Computed values

Task: estimate the PET-OMAD-S (machine-learned potential) result for orthorhombic MoAl in No. 65.
Answer: average volume per atom 15 A^3/atom

Q: What does PET-OMAD-S+D3(BJ) (machine-learned potential) give for zinc-blende beryllium selenide (-0.75% uniaxial strain parallel to [111])?
A: The average volume per atom is 16 A^3/atom.